Computed values

1. Ba2ZrRuO6 (Fm-3m), -3% biaxial strain in the (001) plane: PBE magnetization M 0.2 μB per atom
2. rhombohedral Co3Ag3Sn2 (R3m, #160), FM: LDA magnetization M 0.5 μB per atom